Simulation summary

Formula; Symmetry; Case; Method; Remark; Result
HfZrNb2N4; C2/m; F at the N position (next to 2 Hf, 3 Nb and 1 Zr), 4.17% F; r2SCAN meta-GGA; -; "lattice constant a 10.55 Å; lattice constant b 3.187 Å; lattice constant c 5.513 Å; mean distance from the doped site to its 6 nearest neighbours 2.473 Å; change in volume per atom 0.887 %"
ScPt3Al2; P63/mmc; (10-10) slab, 11.1 Å film; r2SCAN+SOC; -; work function 4.5 eV
ScIn2CrO6; R3; -; AM05; -; formation energy -2.2 eV per atom
ZrSi2O6; C2/c; As at the O position (site 3 of 3), 1 in 24; r2SCAN-L; -; "net spin moment of the cell 1 μB; largest spin moment on one atom 0.394 μB"
Mn2Ge; P-62m; (10-10) surface, 22.3 Å film; DFT (PBEsol); -; "density of states within about 0.2 eV of the Fermi level 0.690 states/eV per atom; spin polarisation near the Fermi level -6.46 %; largest spin moment on one atom 3.223 μB"
Zr3Te2; I4/mmm; neutral vacant Zr site (13-fold site), 25-atom cell; HSE06+D3(BJ); -; density of states within about 0.4 eV of the Fermi level 0.494 states/eV per atom
uranium oxysulfide (UOS); P4/nmm; As at the S position, 1 in 8; DFT (PBEsol); -; "lattice constant a 3.744 Å; lattice constant c 6.650 Å; mean distance from the doped site to its 13 nearest neighbours 3.042 Å; change in volume per atom 0.625 %"
Mg2Cd3S3Te2; R3m; (11-20) surface, 4.3 Å film; r2SCAN meta-GGA; -; surface energy 0.3 J/m²
TiNbCAs; P-3m1; -; r2SCAN meta-GGA; -; formation energy -0.9 eV per atom
Rb2ZnAsH; P21/m; (100) slab, 13.4 Å film; HSE06 hybrid DFT; -; theoretical smallest direct gap 1.918 eV
Pb4SnSe2Te3; C2/m; -; HISS; -; theoretical smallest direct gap 0.858 eV
YGe; Pnma; -; DFT-LDA; -; density of states within about 0.2 eV of the Fermi level 0.473 states/eV per atom
SbAs3; Fdd2; -; N12-SX; -; theoretical band gap 0.0 eV
Ti4C3O; Cmmm; -; PBEsol+DMFT; -; "largest lasting moment of a d shell in the paramagnet 0.068 μB; largest instantaneous moment of a d shell 1.500 μB"
C15 TaCr2; -; Au at the Ta position, 1 in 8; DFT (PBEsol); -; density of states within about 0.4 eV of the Fermi level 0.948 states/eV per atom
Au4Cu; I4/mmm; (101) slab, 8.5 Å film; HSE06 hybrid DFT; -; theoretical band gap 0.0 eV
Mg2SeI2; R-3m; -; DFT-LDA; -; electron effective mass 0.42 electron masses
Ga2SiO5; Cmcm; Ni at the Ga position, 25% Ni; r2SCAN+rVV10; -; "net spin moment of the cell 1 μB; largest spin moment on one atom 0.850 μB"
HfTiNbN3; P3m1; -; r2SCAN+rVV10; doubtful: the result may have an error that comes from the set-up or the analysis; density of states within about 0.4 eV of the Fermi level 0.394 states/eV per atom
D03 Fe3Ni; -; -; DFT-LDA; -; volume 11 Å³ per atom
Rb2NaTiF6; Fm-3m; -; WC; -; "density of states within about 0.4 eV of the Fermi level 0.419 states/eV per atom; spin polarisation near the Fermi level 99.90 %; largest spin moment on one atom 0.892 μB"
Be3Zn4Te7; R3m; neutral vacant Be site (site 2 of 3), 42-atom cell; r2SCAN meta-GGA; -; "mean outward shift of the defect site's first shell of neighbours 0.057 Å; largest shift of a host atom 0.104 Å"
Mn2FeGa; F-43m; (110) surface, 6.0 Å film; r2SCAN meta-GGA; doubtful: it includes the strain energy of another functional's geometry; surface energy 1.8 J/m²
Ga7AlN6P2; P3m1; -; HSEsol; -; density of states within about 0.4 eV of the Fermi level 0.032 states/eV per atom